Calculated properties

Formula, System, Functional, Remark, d_TS(H–O) of the bond formed in the reaction [Å], d_TS(O–Si) of the bond formed in the reaction [Å], d_TS(O–H) of the bond cleaved in the reaction [Å], d_TS(O–Si) of the bond cleaved in the reaction [Å], Lower bound on the imaginary frequency of the transition state [cm-1]
"methylated amorphous SiO2 (a model of SiOCH), with 2.8 Si-CH3 and 1.4 OH per nm²", "reaction EtOH → OEt* + H* (by O-H scission, opening one of the surface's Si-O bonds; EtOH = ethanol), 1.45 nm² cell", r2SCAN+rVV10, one patch of a glass that a learned potential made; the slab may have a lower form, 1.21, 1.75, 1.20, 1.87, 1053